Calculated properties

According to G0W0@ωB97X-D3(BJ)//ωB97X-D3(BJ), gaseous Sn(SH) (name: (sulfanyl)tin) (remark: not checked against measurements) has an ionization energy of occupied level 7, counted from the highest, degenerate levels grouped of 15.1 eV and an ionization energy of occupied level 8, counted from the highest, degenerate levels grouped of 22.1 eV.